First-principles data

Experimentally, GeO2 (amorphous) has a Poisson's ratio of 0.192 and a longitudinal speed of sound of 3.61 km/s (290 K). Experimentally, GeO2 (amorphous, glass) has a Young's modulus of 43.3 GPa. Experimentally, GeO2 (rutile, P42/mnm) has a transverse speed of sound of 4.9 km/s (298 K) and a Debye temperature of 773.3 K (293 K, from elastic constants, Hill average of single-crystal elastic constants, ultrasonic pulse). Experimentally, GeO2 (tetragonal, P42/mnm) has a shear modulus of 150 GPa (isotropic average). At the MACE-MPA-0 (machine-learned potential) level, alpha-PbO2-type germanium oxide in Pbcn shows an arithmetic mean of the Voigt and Reuss shear moduli of 123.1 GPa, a VRH Young's modulus of 309.4 GPa, a Poisson's ratio (Hill) of 0.257, a vL (polycrystal) of 7.879 km s⁻¹, a vt (polycrystal) of 4.507 km s⁻¹ and a Debye temperature ΘD from the average sound velocity of 702.5 K.